Computed values

Q: What does CCSD(T)//ωB97X-D3(BJ) give for the process e⁻ + B(SiH₃) → B⁻ + SiH₃ (DEA, gas phase) (remark: not checked against measurements; a structure keeps a stray imaginary mode)?
A: The 0 K thermochemical threshold energy is 2.27 eV.

Q: What does B2GP-PLYP-D3(BJ)//ωB97X-D3(BJ) give for the gas-phase dissociative electron attachment e⁻ + GeH3(SMe) → GeH3 + SMe⁻ (remark: not checked against measurements)?
A: The 0 K thermochemical threshold energy is 1.42 eV.

Task: estimate the ωB97M-V//ωB97X-D3(BJ) result for the gas-phase ion-pair formation e⁻ + In(OAc) → In⁺ + OAc⁻ + e⁻ (remark: not checked against measurements).
Answer: 0 K thermochemical threshold energy 6.95 eV

Task: estimate the B2GP-PLYP-D3(BJ)//ωB97X-D3(BJ) result for the reaction InH₂F(g) + e⁻ → InHF(g) + H⁻(g) (remark: not checked against measurements).
Answer: 0 K thermochemical threshold energy 2.32 eV

Task: estimate the CCSD(T)//ωB97X-D3(BJ) result for the gas-phase dissociative electron attachment e⁻ + nPr → CH3CH2CH⁻ + H (parent molecule: propyl radical) (remark: not checked against measurements).
Answer: 0 K thermochemical threshold energy 4.05 eV

Q: What does B2GP-PLYP-D3(BJ)//ωB97X-D3(BJ) give for the gas-phase dissociative electron attachment e⁻ + SiEt3 → SiEt2⁻ + C2H5 (remark: not checked against measurements)?
A: The 0 K thermochemical threshold energy is 2.01 eV.

Task: estimate the PBE0-D3(BJ)//ωB97X-D3(BJ) result for the gas-phase ion-pair formation e⁻ + LaHEt2 → LaHEt⁺ + C2H5⁻ + e⁻ (remark: not checked against measurements).
Answer: 0 K thermochemical threshold energy 8.07 eV

Task: estimate the B2GP-PLYP-D3(BJ)//ωB97X-D3(BJ) result for the gas-phase dissociative electron attachment e⁻ + SiH2F(NsBu2) → SiHF(NsBu2) + H⁻ (remark: not checked against measurements).
Answer: 0 K thermochemical threshold energy 3.44 eV

Task: estimate the PBE0-D3(BJ)//ωB97X-D3(BJ) result for the gas-phase dissociative ionization e⁻ + SnBr2I → SnBr2⁺ + I + 2 e⁻ (remark: not checked against measurements).
Answer: 0 K thermochemical threshold energy 10.38 eV

Task: estimate the ωB97M-V//ωB97X-D3(BJ) result for the gas-phase dissociative electron attachment e⁻ + HfCl(OH) → HfCl + OH⁻ (remark: not checked against measurements; the spin-orbit correction may lower a closed shell slightly too much).
Answer: 0 K thermochemical threshold energy 4.06 eV

Task: estimate the ωB97M-V//ωB97X-D3(BJ) result for the gas-phase dissociative ionization e⁻ + SiH(OMe)3 → SiH(OMe)2⁺ + OCH3 + 2 e⁻ (remark: not checked against measurements).
Answer: 0 K thermochemical threshold energy 11.45 eV

Q: What does PBE0-D3(BJ)//ωB97X-D3(BJ) give for the gas-phase dissociative ionization e⁻ + TeCl(OEt) → TeCl⁺ + OEt + 2 e⁻ (remark: not checked against measurements; a structure keeps a stray imaginary mode)?
A: The 0 K thermochemical threshold energy is 10.90 eV.

Task: estimate the PBE0-D3(BJ)//ωB97X-D3(BJ) result for the reaction InH₂(OH₂)(g) + e⁻ → InH(OH₂)(g) + H⁻(g) (remark: not checked against measurements).
Answer: 0 K thermochemical threshold energy 0.90 eV

Q: What does CCSD(T)//ωB97X-D3(BJ) give for electron ionization of gaseous NbO(NH₂)₂ with neutral loss of NbO(NH₂) to leave NH₂⁺ and 2 free electrons (remark: not checked against measurements; some of this molecule's thresholds have a large triples correction)?
A: The 0 K thermochemical threshold energy is 15.74 eV.

Task: estimate the CCSD(T)//ωB97X-D3(BJ) result for the gas-phase electron-impact dissociative ionization e + MoI₄ → MoI₃⁺ + I + 2e (remark: not checked against measurements; includes a large, rough spin-orbit shift).
Answer: 0 K thermochemical threshold energy 10.39 eV

Task: estimate the r2SCAN-D4//ωB97X-D3(BJ) result for the electron-impact fragmentation of PO₂Cl gas into the cation PO₂⁺ and the atomic anion Cl⁻ (remark: not checked against measurements).
Answer: 0 K thermochemical threshold energy 10.74 eV

Q: What does CCSD(T)//ωB97X-D3(BJ) give for dissociative electron capture by gaseous HfHCl to give HfH⁻ and atomic chlorine (remark: not checked against measurements)?
A: The 0 K thermochemical threshold energy is 4.82 eV.

Task: estimate the B2GP-PLYP-D3(BJ)//ωB97X-D3(BJ) result for the gas-phase dissociative ionization e⁻ + ZrCl3(OPh) → ZrCl2(OPh) + Cl⁺ + 2 e⁻ (remark: not checked against measurements).
Answer: 0 K thermochemical threshold energy 17.91 eV

Q: What does B2GP-PLYP-D3(BJ)//ωB97X-D3(BJ) give for the gas-phase dissociative electron attachment e⁻ + Ta(NtBu)(OH)2 → Ta(OH)2 + NtBu⁻ (remark: not checked against measurements; a ground state's spin is unsure; spin-contaminated)?
A: The 0 K thermochemical threshold energy is 5.77 eV.

Q: What does PBE0-D3(BJ)//ωB97X-D3(BJ) give for the gas-phase ion-pair formation e⁻ + PH2(iPr) → PH(iPr)⁺ (rearranged) + H⁻ + e⁻ (remark: not checked against measurements)?
A: The 0 K thermochemical threshold energy is 10.45 eV.

Task: estimate the r2SCAN-D4//ωB97X-D3(BJ) result for the ionizing collision of an electron with a free CH₂FCHF₂ molecule producing CH₂FCHF + F⁺ + 2e (parent molecule: 1,1,2-trifluoroethane).
Answer: 0 K thermochemical threshold energy 22.40 eV

Task: estimate the r2SCAN-D4//ωB97X-D3(BJ) result for the ionizing collision of an electron with a free HCOF molecule producing FCO + H⁺ + 2e (remark: not checked against measurements).
Answer: 0 K thermochemical threshold energy 17.73 eV

Task: estimate the r2SCAN-D4//ωB97X-D3(BJ) result for the gas-phase dissociative ionization e⁻ + MoO2Cl2(SMe2) → MoO2Cl2⁺ + Me2S + 2 e⁻ (remark: not checked against measurements).
Answer: 0 K thermochemical threshold energy 11.96 eV

Task: estimate the r2SCAN-D4//ωB97X-D3(BJ) result for the gas-phase dissociative ionization e⁻ + Bi(OMe)2 → Bi(OMe)⁺ + OCH3 + 2 e⁻ (remark: not checked against measurements).
Answer: 0 K thermochemical threshold energy 9.71 eV